DFT results

antiparallel bilayer of GaSe-type AlTe sliding from AbbA BaaB to AbbA CbbC stacking, stacking listed bottom to top, anions in uppercase | r2SCAN+rVV10 | lattice constant (fixed at the lone layer's): 4.077 Å
bilayer of GaSe-type In2SSe (Se-In-In-S from the bottom) on GaSe-type In2SSe (S-In-In-Se from the bottom) sliding from AbbA BaaB to AbbA CbbC stacking, stacking listed bottom to top, anions in uppercase | LDA (remark: not checked against measurements) | lattice constant (fixed at the lone layer's): 3.877 Å | sliding barrier (out of AbbA CbbC stacking): 18.10 meV per unit cell | sliding barrier per area (out of AbbA CbbC stacking): 1.390 meV/Å² | sliding barrier (out of AbbA BaaB stacking): 17.36 meV per unit cell | peak interlayer shear stress (out of AbbA CbbC stacking): 342 MPa
bilayer of α-In2Se3-type Ga2Te3 (fourfold side down) on α-In2Se3-type Ga2Te3 (fourfold side up) sliding from AcBbA BaAcB to AcBbA CbBaC stacking, stacking listed bottom to top, anions in uppercase | LDA (remark: not checked against measurements; a layer's own planes slip at some shifts, so it may keep its form only by symmetry) | lattice constant (fixed at the lone layer's): 4.038 Å
bilayer of GaSe-type Ga2SSe (Se-Ga-Ga-S from the bottom) on SnS2 sliding from AbC AbbA to AbC BccB stacking, stacking listed bottom to top, anions in uppercase, layers strained to a common in-plane lattice constant | rev-vdW-DF2 (remark: not checked against measurements) | lattice constant: 3.685 Å | change in the electrostatic potential step (vacuum above minus below): 4.0 mV | switchable 2D polarization (half the magnitude of the change in the vertical dipole per area): 0.018 pC/m
bilayer of GaSe-type GaInTe2 (Te-Ga-In-Te from the bottom) on GaSe-type GaInTe2 (Te-In-Ga-Te from the bottom) sliding from AbbA BccB to AbbA CaaC stacking, stacking listed bottom to top, anions in uppercase | optB86b-vdW (remark: not checked against measurements) | lattice constant (fixed at the lone layer's): 4.192 Å | change in the electrostatic potential step (vacuum above minus below): 115.7 mV | switchable 2D polarization (half the magnitude of the change in the vertical dipole per area): 0.512 pC/m | 2D elastic constant C11 of one layer: 50.5 N/m | 2D elastic constant C12 of one layer: 12.1 N/m
bilayer of MoSSe (Se-Mo-S from the bottom) over MoSSe (S-Mo-Se from the bottom) along the sliding path from AbA BcB to AbA CaC, with +4% biaxial strain applied, stacking notation starts at the bottom, capitals mark anions | LDA (remark: not checked against measurements) | lattice constant (fixed at the lone layer's with this strain): 3.309 Å | change in the electrostatic potential step (vacuum above minus below): 143.6 mV | switchable 2D polarization (half the magnitude of the change in the vertical dipole per area): 0.636 pC/m | sliding barrier: 22.20 meV per unit cell | sliding barrier per area: 2.341 meV/Å² | peak interlayer shear stress: 629 MPa
parallel bilayer of Sb2Te3 sliding from AbCaB CaBcA to AbCaB AbCaB stacking, stacking listed bottom to top, anions in uppercase | optB86b-vdW (remark: not checked against measurements) | lattice constant (fixed at the lone layer's): 4.267 Å
a 4-layer stack of GaS in AbbA BccB CaaC AccA stacking, sites lettered from the bottom, anions in capitals | LDA (remark: not checked against measurements) | lattice constant (fixed at the lone layer's): 3.532 Å | electrostatic potential step (vacuum above minus below): -46.6 mV | out-of-plane 2D polarization (positive upward): -0.413 pC/m